First-principles data

Task: estimate the r²SCAN result for the (0001) surface plane of hexagonal Sc2CO (space group P-6m2).
Answer: surface energy 1.51 J/m2

Task: estimate the r2SCAN+rVV10 result for the (100) surface plane of monoclinic W2Re3O2N8H5 (space group Cm) (remark: may be polar).
Answer: surface energy 5.47 J/m2